## Rb3AuTe (P21/m)
r²SCAN+rVV10 results
average atomic basin volume of rubidium from Bader analysis: 32.1 Å³
average atomic basin volume of gold from Bader analysis: 40.8 Å³
average atomic basin volume of tellurium from Bader analysis: 66.2 Å³

## SrCo2F6 (P-31m)
r²SCAN+U results
average atomic basin volume of strontium from Bader analysis: 17.6 Å³
average atomic basin volume of cobalt from Bader analysis: 9.2 Å³
average atomic basin volume of fluorine from Bader analysis: 15.5 Å³

## CIPSe (CuInP2Se6) (No. 163)
r²SCAN+rVV10 results
average atomic basin volume of copper from Bader analysis: 13.2 Å³
average atomic basin volume of indium from Bader analysis: 16.9 Å³
average atomic basin volume of phosphorus from Bader analysis: 15.0 Å³
average atomic basin volume of selenium from Bader analysis: 29.0 Å³

## K2TlCaCl6 (No. 14)
r²SCAN+rVV10 results
average atomic basin volume of potassium from Bader analysis: 21.2 Å³
average atomic basin volume of thallium from Bader analysis: 23.0 Å³
average atomic basin volume of calcium from Bader analysis: 13.0 Å³
average atomic basin volume of chlorine from Bader analysis: 34.5 Å³

## CaLaCoFeO6 (No. 7)
r²SCAN+U results
average atomic basin volume of calcium from Bader analysis: 11.4 Å³
average atomic basin volume of lanthanum from Bader analysis: 16.7 Å³
average atomic basin volume of cobalt from Bader analysis: 6.8 Å³
average atomic basin volume of iron from Bader analysis: 7.0 Å³
average atomic basin volume of oxygen from Bader analysis: 11.5 Å³

## Sc6Ni2N (No. 14)
r2SCAN results
average atomic basin volume of scandium from Bader analysis: 13.1 Å³
average atomic basin volume of nickel from Bader analysis: 31.7 Å³
average atomic basin volume of nitrogen from Bader analysis: 14.4 Å³

## CsRbSiSeS2 (No. 12)
r²SCAN+rVV10 results
average atomic basin volume of cesium from Bader analysis: 38.8 Å³
average atomic basin volume of rubidium from Bader analysis: 28.9 Å³
average atomic basin volume of silicon from Bader analysis: 6.7 Å³
average atomic basin volume of selenium from Bader analysis: 43.8 Å³
average atomic basin volume of sulfur from Bader analysis: 36.1 Å³

## K2Pu2HfTe6 (No. 12)
r²SCAN+rVV10 results
average atomic basin volume of potassium from Bader analysis: 22.9 Å³
average atomic basin volume of plutonium from Bader analysis: 23.2 Å³
average atomic basin volume of hafnium from Bader analysis: 15.3 Å³
average atomic basin volume of tellurium from Bader analysis: 49.1 Å³

## BiMnIn2Se6 (No. 15)
r²SCAN+rVV10 results
average atomic basin volume of bismuth from Bader analysis: 23.8 Å³
average atomic basin volume of manganese from Bader analysis: 11.6 Å³
average atomic basin volume of indium from Bader analysis: 21.3 Å³
average atomic basin volume of selenium from Bader analysis: 32.2 Å³

## PbAcO2I (No. 11)
r²SCAN+rVV10 results
average atomic basin volume of lead from Bader analysis: 27.0 Å³
average atomic basin volume of actinium from Bader analysis: 24.5 Å³
average atomic basin volume of oxygen from Bader analysis: 15.8 Å³
average atomic basin volume of iodine from Bader analysis: 51.1 Å³

## Ba2Ru2P2N (No. 12)
r2SCAN results
average atomic basin volume of barium from Bader analysis: 25.2 Å³
average atomic basin volume of ruthenium from Bader analysis: 17.5 Å³
average atomic basin volume of phosphorus from Bader analysis: 22.4 Å³
average atomic basin volume of nitrogen from Bader analysis: 13.1 Å³

## NaSrCuS2 (No. 13)
r2SCAN results
average atomic basin volume of sodium from Bader analysis: 9.1 Å³
average atomic basin volume of strontium from Bader analysis: 19.5 Å³
average atomic basin volume of copper from Bader analysis: 20.6 Å³
average atomic basin volume of sulfur from Bader analysis: 34.1 Å³

## Ru3Ga2Al (No. 65)
r2SCAN results
average atomic basin volume of ruthenium from Bader analysis: 17.9 Å³
average atomic basin volume of gallium from Bader analysis: 10.8 Å³
average atomic basin volume of aluminum from Bader analysis: 5.0 Å³

## Ti4Ni15Al (No. 123)
r2SCAN results
average atomic basin volume of titanium from Bader analysis: 8.8 Å³
average atomic basin volume of nickel from Bader analysis: 12.4 Å³
average atomic basin volume of aluminum from Bader analysis: 5.2 Å³

## TmPtSi (No. 62)
r2SCAN results
average atomic basin volume of thulium from Bader analysis: 14.2 Å³
average atomic basin volume of platinum from Bader analysis: 24.4 Å³
average atomic basin volume of silicon from Bader analysis: 15.2 Å³

## Ba4AgSe3 (Pmmm)
r²SCAN+rVV10 results
average atomic basin volume of silver from Bader analysis: 44.4 Å³
average atomic basin volume of barium from Bader analysis: 29.5 Å³
average atomic basin volume of selenium from Bader analysis: 43.8 Å³

## ZrNiZn2 (No. 216)
r2SCAN results
average atomic basin volume of zirconium from Bader analysis: 13.8 Å³
average atomic basin volume of nickel from Bader analysis: 15.9 Å³
average atomic basin volume of zinc from Bader analysis: 14.5 Å³

## RbAgTiF6 (No. 149)
r2SCAN results
average atomic basin volume of rubidium from Bader analysis: 27.9 Å³
average atomic basin volume of silver from Bader analysis: 21.7 Å³
average atomic basin volume of titanium from Bader analysis: 6.5 Å³
average atomic basin volume of fluorine from Bader analysis: 16.8 Å³

## Ba3TaP4 (No. 62)
r²SCAN+rVV10 results
average atomic basin volume of barium from Bader analysis: 27.9 Å³
average atomic basin volume of tantalum from Bader analysis: 17.4 Å³
average atomic basin volume of phosphorus from Bader analysis: 32.4 Å³

## Ag3MnSc3S8 (No. 166)
r2SCAN results
average atomic basin volume of silver from Bader analysis: 18.8 Å³
average atomic basin volume of manganese from Bader analysis: 9.4 Å³
average atomic basin volume of scandium from Bader analysis: 10.1 Å³
average atomic basin volume of sulfur from Bader analysis: 25.5 Å³

## Ni5Pt6Ge (No. 71)
r2SCAN results
average atomic basin volume of nickel from Bader analysis: 9.9 Å³
average atomic basin volume of platinum from Bader analysis: 16.6 Å³
average atomic basin volume of germanium from Bader analysis: 11.3 Å³

## Ta2GaN (P63/mmc)
r2SCAN results
average atomic basin volume of tantalum from Bader analysis: 14.2 Å³
average atomic basin volume of gallium from Bader analysis: 16.3 Å³
average atomic basin volume of nitrogen from Bader analysis: 9.9 Å³

## C15H18ClIN2O2Pt (No. 2)
r²SCAN+rVV10 results
average atomic basin volume of chlorine from Bader analysis: 29.5 Å³

## Y2Ni3CuGa4 (No. 115)
r2SCAN results
average atomic basin volume of yttrium from Bader analysis: 15.4 Å³
average atomic basin volume of nickel from Bader analysis: 16.5 Å³
average atomic basin volume of copper from Bader analysis: 15.4 Å³
average atomic basin volume of gallium from Bader analysis: 16.6 Å³